DFT results

[DFT (LDA)] L12 In3Y: density of electronic states g(E) within roughly 0.2 eV on either side of the Fermi level = 0.448 states/eV per atom
[DFT-PBEsol] (101) Co2CaAs2 surface in I4/mmm, 11.0 Å film: density of electronic states g(E) within roughly 0.2 eV on either side of the Fermi level = 0.705 states/eV per atom, spin polarization near the Fermi level = 9.38 %, maximum atom-resolved spin moment = 0.222 μB
[DFT-r2SCAN] HfTiN in Cmmm, (010) surface, 7.5 Å film: density of electronic states g(E) within roughly 0.2 eV on either side of the Fermi level = 0.808 states/eV per atom
[DFT-PBE] (001) CaGe surface in Cmcm, 3.9 Å film: density of electronic states g(E) within roughly 0.2 eV on either side of the Fermi level = 1.112 states/eV per atom
[DFT-PBEsol] AgYSb2 in P4/nmm: density of electronic states g(E) within roughly 0.2 eV on either side of the Fermi level = 0.322 states/eV per atom
[DFT (LDA)] (001) Mo2W surface in I4/mmm, 14.1 Å film: density of electronic states g(E) within roughly 0.2 eV on either side of the Fermi level = 0.806 states/eV per atom
[DFT-PBEsol] GaSb in I-4m2: density of electronic states g(E) within roughly 0.2 eV on either side of the Fermi level = 0.383 states/eV per atom, average Fermi velocity = 12.24 10⁵ m/s
[PW91] HfZrC2 in P-6m2: density of electronic states g(E) within roughly 0.2 eV on either side of the Fermi level = 0.137 states/eV per atom